Calculated properties

Task: estimate the G0W0@ωB97X-D3(BJ)//ωB97X-D3(BJ) result for gaseous MoO2Cl(NEtMe) (name: chloro(ethylmethylamido)dioxomolybdenum) (remark: not checked against measurements).
Answer: ionization energy of occupied level 7, counted from the highest, degenerate levels grouped 13.3 eV, ionization energy of occupied level 8, counted from the highest, degenerate levels grouped 13.5 eV, ionization energy of occupied level 9, counted from the highest, degenerate levels grouped 13.6 eV, ionization energy of occupied level 10, counted from the highest, degenerate levels grouped 14.0 eV, ionization energy of occupied level 11, counted from the highest, degenerate levels grouped 14.4 eV and ionization energy of occupied level 12, counted from the highest, degenerate levels grouped 14.6 eV

Q: What does G0W0@ωB97X-D3(BJ)//ωB97X-D3(BJ) give for gaseous Ni(PF3) (name: (trifluorophosphine)nickel) (remark: not checked against measurements)?
A: The ionization energy of occupied level 7, counted from the highest, degenerate levels grouped is 16.8 eV, the ionization energy of occupied level 8, counted from the highest, degenerate levels grouped is 18.1 eV, the ionization energy of occupied level 9, counted from the highest, degenerate levels grouped is 18.8 eV, the ionization energy of occupied level 10, counted from the highest, degenerate levels grouped is 22.0 eV, the ionization energy of occupied level 11, counted from the highest, degenerate levels grouped is 37.7 eV and the ionization energy of occupied level 12, counted from the highest, degenerate levels grouped is 39.1 eV.

Q: What does G0W0@ωB97X-D3(BJ)//ωB97X-D3(BJ) give for gaseous V(NHMe)4 (name: tetrakis(methylamido)vanadium) (remark: not checked against measurements)?
A: The ionization energy of occupied level 7, counted from the highest, degenerate levels grouped is 11.7 eV, the ionization energy of occupied level 8, counted from the highest, degenerate levels grouped is 11.8 eV, the ionization energy of occupied level 9, counted from the highest, degenerate levels grouped is 13.6 eV, the ionization energy of occupied level 10, counted from the highest, degenerate levels grouped is 13.6 eV, the ionization energy of occupied level 11, counted from the highest, degenerate levels grouped is 14.1 eV and the ionization energy of occupied level 12, counted from the highest, degenerate levels grouped is 14.2 eV.

Q: What does G0W0@ωB97X-D3(BJ)//ωB97X-D3(BJ) give for gaseous CoOCl (name: chlorooxocobalt) (remark: not checked against measurements)?
A: The ionization energy of occupied level 7, counted from the highest, degenerate levels grouped is 12.8 eV, the ionization energy of occupied level 8, counted from the highest, degenerate levels grouped is 12.8 eV, the ionization energy of occupied level 9, counted from the highest, degenerate levels grouped is 14.2 eV, the ionization energy of occupied level 10, counted from the highest, degenerate levels grouped is 14.5 eV, the ionization energy of occupied level 11, counted from the highest, degenerate levels grouped is 15.5 eV and the ionization energy of occupied level 12, counted from the highest, degenerate levels grouped is 16.0 eV.

Q: What does G0W0@ωB97X-D3(BJ)//ωB97X-D3(BJ) give for gaseous Rh(EtCp)(C2H4)2 (name: (ethylcyclopentadienyl)bis(ethylene)rhodium) (remark: not checked against measurements)?
A: The ionization energy of occupied level 7, counted from the highest, degenerate levels grouped is 10.4 eV, the ionization energy of occupied level 8, counted from the highest, degenerate levels grouped is 10.6 eV, the ionization energy of occupied level 9, counted from the highest, degenerate levels grouped is 11.9 eV, the ionization energy of occupied level 10, counted from the highest, degenerate levels grouped is 12.3 eV, the ionization energy of occupied level 11, counted from the highest, degenerate levels grouped is 12.7 eV and the ionization energy of occupied level 12, counted from the highest, degenerate levels grouped is 13.4 eV.

Task: estimate the G0W0@ωB97X-D3(BJ)//ωB97X-D3(BJ) result for gaseous AlMe(tBu) (name: (tert-butyl)(methyl)aluminium) (remark: not checked against measurements).
Answer: ionization energy of occupied level 7, counted from the highest, degenerate levels grouped 13.1 eV, ionization energy of occupied level 8, counted from the highest, degenerate levels grouped 13.6 eV, ionization energy of occupied level 9, counted from the highest, degenerate levels grouped 13.9 eV, ionization energy of occupied level 10, counted from the highest, degenerate levels grouped 15.0 eV, ionization energy of occupied level 11, counted from the highest, degenerate levels grouped 15.6 eV and ionization energy of occupied level 12, counted from the highest, degenerate levels grouped 17.9 eV

Q: What does G0W0@ωB97X-D3(BJ)//ωB97X-D3(BJ) give for gaseous SiF2(NCO) (name: difluoro(isocyanato)silicon) (remark: not checked against measurements)?
A: The ionization energy of occupied level 7, counted from the highest, degenerate levels grouped is 16.9 eV, the ionization energy of occupied level 8, counted from the highest, degenerate levels grouped is 17.0 eV, the ionization energy of occupied level 9, counted from the highest, degenerate levels grouped is 17.0 eV, the ionization energy of occupied level 10, counted from the highest, degenerate levels grouped is 18.0 eV, the ionization energy of occupied level 11, counted from the highest, degenerate levels grouped is 18.1 eV and the ionization energy of occupied level 12, counted from the highest, degenerate levels grouped is 18.9 eV.

Q: What does G0W0@ωB97X-D3(BJ)//ωB97X-D3(BJ) give for gaseous BHI (name: hydridoiodoboron) (remark: not checked against measurements)?
A: The ionization energy of occupied level 7, counted from the highest, degenerate levels grouped is 16.2 eV, the ionization energy of occupied level 8, counted from the highest, degenerate levels grouped is 16.9 eV and the ionization energy of occupied level 9, counted from the highest, degenerate levels grouped is 22.1 eV.

Task: estimate the G0W0@ωB97X-D3(BJ)//ωB97X-D3(BJ) result for gaseous Mo(OH)2 (name: dihydroxomolybdenum) (remark: not checked against measurements).
Answer: ionization energy of occupied level 7, counted from the highest, degenerate levels grouped 12.7 eV, ionization energy of occupied level 8, counted from the highest, degenerate levels grouped 16.1 eV, ionization energy of occupied level 9, counted from the highest, degenerate levels grouped 16.7 eV and ionization energy of occupied level 10, counted from the highest, degenerate levels grouped 29.9 eV

Q: What does G0W0@ωB97X-D3(BJ)//ωB97X-D3(BJ) give for gaseous InFCl (name: chlorofluoroindium) (remark: not checked against measurements)?
A: The ionization energy of occupied level 7, counted from the highest, degenerate levels grouped is 14.8 eV, the ionization energy of occupied level 8, counted from the highest, degenerate levels grouped is 15.4 eV, the ionization energy of occupied level 9, counted from the highest, degenerate levels grouped is 24.5 eV, the ionization energy of occupied level 10, counted from the highest, degenerate levels grouped is 26.0 eV, the ionization energy of occupied level 11, counted from the highest, degenerate levels grouped is 26.0 eV and the ionization energy of occupied level 12, counted from the highest, degenerate levels grouped is 26.2 eV.

Q: What does G0W0@ωB97X-D3(BJ)//ωB97X-D3(BJ) give for gaseous SbOBr2 (name: dibromooxoantimony) (remark: not checked against measurements)?
A: The ionization energy of occupied level 7, counted from the highest, degenerate levels grouped is 12.1 eV, the ionization energy of occupied level 8, counted from the highest, degenerate levels grouped is 12.3 eV, the ionization energy of occupied level 9, counted from the highest, degenerate levels grouped is 12.4 eV, the ionization energy of occupied level 10, counted from the highest, degenerate levels grouped is 13.3 eV, the ionization energy of occupied level 11, counted from the highest, degenerate levels grouped is 13.5 eV and the ionization energy of occupied level 12, counted from the highest, degenerate levels grouped is 13.8 eV.

Task: estimate the G0W0@ωB97X-D3(BJ)//ωB97X-D3(BJ) result for gaseous TiCl3(OH) (name: trichloro(hydroxo)titanium) (remark: not checked against measurements).
Answer: ionization energy of occupied level 7, counted from the highest, degenerate levels grouped 13.8 eV, ionization energy of occupied level 8, counted from the highest, degenerate levels grouped 18.2 eV, ionization energy of occupied level 9, counted from the highest, degenerate levels grouped 24.7 eV and ionization energy of occupied level 10, counted from the highest, degenerate levels grouped 31.5 eV

Q: What does G0W0@ωB97X-D3(BJ)//ωB97X-D3(BJ) give for gaseous AsH2(OEt) (name: ethoxyarsine)?
A: The ionization energy of occupied level 7, counted from the highest, degenerate levels grouped is 14.4 eV, the ionization energy of occupied level 8, counted from the highest, degenerate levels grouped is 16.0 eV and the ionization energy of occupied level 9, counted from the highest, degenerate levels grouped is 16.4 eV.

Q: What does G0W0@ωB97X-D3(BJ)//ωB97X-D3(BJ) give for gaseous TaCl4(StBu) (name: (tert-butanethiolato)tetrachlorotantalum) (remark: not checked against measurements)?
A: The ionization energy of occupied level 7, counted from the highest, degenerate levels grouped is 12.6 eV, the ionization energy of occupied level 8, counted from the highest, degenerate levels grouped is 12.8 eV, the ionization energy of occupied level 9, counted from the highest, degenerate levels grouped is 13.2 eV, the ionization energy of occupied level 10, counted from the highest, degenerate levels grouped is 13.5 eV, the ionization energy of occupied level 11, counted from the highest, degenerate levels grouped is 13.6 eV and the ionization energy of occupied level 12, counted from the highest, degenerate levels grouped is 13.6 eV.

Task: estimate the G0W0@ωB97X-D3(BJ)//ωB97X-D3(BJ) result for gaseous GaMe2(NMe3) (name: dimethyl(trimethylamine)gallium) (remark: not checked against measurements).
Answer: ionization energy of occupied level 7, counted from the highest, degenerate levels grouped 13.2 eV, ionization energy of occupied level 8, counted from the highest, degenerate levels grouped 13.7 eV, ionization energy of occupied level 9, counted from the highest, degenerate levels grouped 14.0 eV, ionization energy of occupied level 10, counted from the highest, degenerate levels grouped 14.9 eV, ionization energy of occupied level 11, counted from the highest, degenerate levels grouped 16.7 eV and ionization energy of occupied level 12, counted from the highest, degenerate levels grouped 17.2 eV

Q: What does G0W0@ωB97X-D3(BJ)//ωB97X-D3(BJ) give for gaseous CoCl2(NH2) (name: amidodichlorocobalt) (remark: not checked against measurements)?
A: The ionization energy of occupied level 7, counted from the highest, degenerate levels grouped is 11.5 eV, the ionization energy of occupied level 8, counted from the highest, degenerate levels grouped is 11.5 eV, the ionization energy of occupied level 9, counted from the highest, degenerate levels grouped is 11.7 eV, the ionization energy of occupied level 10, counted from the highest, degenerate levels grouped is 12.2 eV, the ionization energy of occupied level 11, counted from the highest, degenerate levels grouped is 12.3 eV and the ionization energy of occupied level 12, counted from the highest, degenerate levels grouped is 12.6 eV.

Q: What does G0W0@ωB97X-D3(BJ)//ωB97X-D3(BJ) give for gaseous C2H5I (name: iodoethane)?
A: The ionization energy of occupied level 7, counted from the highest, degenerate levels grouped is 20.0 eV.

Q: What does G0W0@ωB97X-D3(BJ)//ωB97X-D3(BJ) give for gaseous C2F3Br (name: bromotrifluoroethylene)?
A: The ionization energy of occupied level 7, counted from the highest, degenerate levels grouped is 17.3 eV, the ionization energy of occupied level 8, counted from the highest, degenerate levels grouped is 17.6 eV, the ionization energy of occupied level 9, counted from the highest, degenerate levels grouped is 18.9 eV and the ionization energy of occupied level 10, counted from the highest, degenerate levels grouped is 20.0 eV.